First-principles data

When w-boron arsenide (+2.4% biaxial strain in the (0001) plane, other dimensions held) is calculated with DFT (PBEsol), the energy relative to the unstrained cell is 17.88 meV/atom and the mean in-plane stress, positive in tension is 8.368 GPa.

When the potassium barium bismuth oxide KBa4Bi3O in I4/mcm, no. 140 (on the lattice of KBa4Sb3O) is calculated with DFT (PBE), the elastic constant C33 is 48.27 GPa, the elastic constant C44 is 19.12 GPa, the Poisson's ratio (Hill average) is 0.249, the longitudinal speed of sound in a polycrystal is 2.906 km/s, the transverse speed of sound in a polycrystal is 1.680 km/s and the elastic Debye temperature is 166.5 K.

When BaSrZrSnO6 in F-43m, no. 216 (+3% uniaxial strain along [001]) is calculated with PW91, the calculated smallest direct gap is 3.799 eV.

When AgCuAl intermetallic in P3m1, no. 156 (-2.4% uniaxial strain along [0001]) is calculated with DFT (PBEsol) (remark: doubtful), the energy relative to the unstrained cell is 4.289 meV/atom.

When CuAu-ordered Ga2PAs (-0.5% uniaxial strain along [001]) is calculated with DFT (PBEsol) (remark: doubtful), the static dielectric constant is 14.2.

When a freestanding sheet of BiSbS3 (-1.5% uniaxial strain in its plane, at right angles to a shortest lattice vector) is calculated with DFT (PBEsol), the mean distance to the nearest neighbour is 2.712 Å, the height between the outermost atoms is 6.573 Å, the shortest distance from Bi to its first shell of neighbours is 2.701 Å, the longest distance from Bi to its first shell of neighbours is 2.944 Å and the transverse strain in the plane is 0.442 %.

When the scandium indium gallium oxide ScInGa2O6 in P-3m1, no. 164 is calculated with SevenNet-l3i5+D3(BJ) (machine-learned potential), the bulk modulus is 178 GPa.

When GeSi7 in R3m (+2% biaxial strain in the (0001) plane, other dimensions held) is calculated with Tersoff (force field), the energy relative to the unstrained cell is 11.44 meV/atom and the mean in-plane stress, positive in tension is 4.329 GPa.